vacant O site near the interface of (001)-oriented monoclinic ZrO2 on amorphous SiO2, distance to interface 2 = 0.6 Å, in a-SiO2, nearest neighbors 1 × Si, 1 × Zr
functional: r²SCAN
remark: one site in one model; the same calculation in HSE06 missed its lab check
transition level above valence band of monoclinic ZrO2 (0/-1): 4.15 eV